{"compound": "monoclinic Ti₅Hf₂C₂N₅", "space_group": "C2/m, No. 12", "method": "r²SCAN", "cell length a [Å]": 13.43, "b [Å]": 3.094, "unit cell dimension c [Å]": 7.534}
{"compound": "tetragonal YSc₈", "space_group": "I4/mmm, No. 139", "system": "(110) facet, 20.7 Å film", "method": "r²SCAN", "average nearest-neighbor distance [Å]": 3.212, "slab thickness between the outermost nuclei [Å]": 18.51, "shortest nearest-neighbor distance [Å]": 3.136}
{"compound": "tetragonal InGaS₂", "space_group": "I4/mcm, No. 140", "method": "SOGGA11", "remark": "doubtful: the average over energy may be far from the value at the Fermi level itself, and can even change the other way", "average DOS within approximately ±0.4 eV of the Fermi level [states/eV per atom]": 0.072}
{"compound": "hexagonal TiPt₂Ga", "space_group": "P6₃/mmc, No. 194", "system": "(101̄0) facet, 10.9 Å film", "method": "WC", "remark": "doubtful: it includes the strain energy of another functional's geometry", "surface energy σ [J/m2]": 2.38}
{"compound": "Sr2GeO4", "space_group": "P21/c", "system": "Nb substituting for Ge, 1 in 4", "method": "LDA", "total magnetic moment per cell [Bohr magnetons]": 0.917, "highest spin moment of any atom [Bohr magnetons]": 0.485}
{"compound": "Sc4Co", "space_group": "I4/m", "system": "(101) surface, 11.9 Å film", "method": "LDA", "average DOS within approximately ±0.2 eV of the Fermi level [states/eV per atom]": 1.367}
{"compound": "La3Pd", "space_group": "Cmcm", "system": "(110) surface, 11.0 Å film", "method": "HSE06", "average DOS within approximately ±0.4 eV of the Fermi level [states/eV per atom]": 0.983}
{"compound": "trigonal Sc₂Zr₃N₄", "space_group": "P3̄m1, No. 164", "system": "(101̄0) facet, 11.1 Å film", "method": "HISS", "average DOS within approximately ±0.2 eV of the Fermi level [states/eV per atom]": 0.271}
{"compound": "orthorhombic TaRhP", "space_group": "Pnma, No. 62", "system": "(001) facet, 7.1 Å film", "method": "HISS", "work function [eV]": 4.19}
{"compound": "orthorhombic Ag₃Pd₃Sn₂", "space_group": "Pmm2, No. 25", "method": "BLYP", "average DOS within approximately ±0.4 eV of the Fermi level [states/eV per atom]": 0.395}
{"compound": "stannite Cu2ZnGeS4", "space_group": "I-42m", "system": "V substituting for Cu, 1 in 10", "method": "PBEsol", "remark": "doubtful: the moment doesn't fit the electron count, so bands are partly filled on this k-mesh", "total magnetic moment per cell [Bohr magnetons]": 0.988, "highest spin moment of any atom [Bohr magnetons]": 0.877}
{"compound": "monoclinic Li₃TaO₄", "space_group": "C2/m, No. 12", "method": "HSE06", "shortest nearest-neighbor distance [Å]": 1.932}
{"compound": "NiAs-type ScTe", "method": "MACE-MPA-0 (machine-learned potential)", "E_f [eV atom⁻¹]": -1.20}
{"compound": "CaZn", "space_group": "Cmcm", "system": "neutral C interstitial, 24-atom cell, Zn-rich", "method": "WC", "remark": "doubtful: it includes the strain energy of another functional's geometry", "ΔE_f [eV]": 1.09}
{"compound": "tetragonal U₂Ni₂In", "space_group": "P4/mbm, No. 127", "system": "(100) facet, 7.4 Å film", "method": "BEEF-vdW", "net magnetization [μ_B/atom]": 0.91}
{"compound": "orthorhombic Sr₄Cu₃Ga", "space_group": "Pmm2, No. 25", "system": "point defect V(Sr) (q = 0) (next to 7 Cu and 6 Sr), 32-atom cell, from the pure elements", "method": "SevenNet-l3i5 (machine-learned potential)", "ΔE_f [eV]": 1.29}